inverse perovskite La3InN, C substitutional on N (CN), with 25% carbon
functional: r²SCAN
lattice constant a: 5.164 Å
mean dopant-site bond length (CN = 6): 2.590 Å
relative change in volume per atom: 1.528 %

Ta2MoGa (P4/mmm)
functional: PET-MAD-S 1.6 (machine-learned potential)
VRH shear modulus G: 64.93 GPa
polycrystalline Young's modulus (Hill): 172.3 GPa
single-crystal elastic constant C11: 226.5 GPa
single-crystal elastic constant C12: 125.5 GPa
single-crystal elastic constant C13: 126.8 GPa
single-crystal elastic constant C33: 291.9 GPa

WP2 (Cmc21), Zr substituting for W, 1 in 12
functional: r2SCAN+SOC
electronic density of states near the Fermi level (within about 0.4 eV): 0.189 states/eV per atom

Cd5HgSe3Te3 (P3m1), neutral missing Se atom (VSe) (site 2 of 3), pure-element reservoirs, 36-atom supercell
functional: r²SCAN
defect formation enthalpy ΔH_f: 3.17 eV